Computed values

compound	symmetry	functional	result
tetragonal SrAg₂Sb₂	P4/nmm	r²SCAN+rVV10	imaginary part of the interband dielectric function at 0.5 eV 31; imaginary part of the interband dielectric function at 0.75 eV 18; imaginary part of the interband dielectric function at 1 eV 7.5; imaginary part of the interband dielectric function at 1.25 eV 5.0; imaginary part of the interband dielectric function at 1.5 eV 3.8; imaginary part of the interband dielectric function at 2 eV 9.0
rhombohedral Pt₄Cu	R-3m	r2SCAN	imaginary part of the interband dielectric function at 0.5 eV 111; imaginary part of the interband dielectric function at 0.75 eV 62; imaginary part of the interband dielectric function at 1 eV 46; imaginary part of the interband dielectric function at 1.25 eV 34; imaginary part of the interband dielectric function at 1.5 eV 26; imaginary part of the interband dielectric function at 2 eV 20
tetragonal La₂PdZn₃Ga₄	P-4m2	r2SCAN	imaginary part of the interband dielectric function at 0.5 eV 74; imaginary part of the interband dielectric function at 0.75 eV 38; imaginary part of the interband dielectric function at 1 eV 30; imaginary part of the interband dielectric function at 1.25 eV 21; imaginary part of the interband dielectric function at 1.5 eV 28; imaginary part of the interband dielectric function at 2 eV 22
tetragonal Y₂NbRu₅B₂	P4/mbm	r2SCAN	imaginary part of the interband dielectric function at 3 eV 23; imaginary part of the interband dielectric function at 5 eV 11